Simulation summary

crystal & symmetry & case & theory & remark & result \\
\hline
cubic Al2Ca & Fd-3m & Ca_Al-V_Al pair & r2SCAN meta-GGA & not checked against measurements & binding energy (positive if they attract) (Al vacancy and Ca on Al's site) 0.31 eV \\
tetragonal AlRe2 & I4/mmm & Al_Re-V_Re pair & r2SCAN meta-GGA & not checked against measurements; uses lower magnetic states in which it wasn't relaxed & binding energy (positive if they attract) (Re vacancy and Al on Re's site) 0.96 eV \\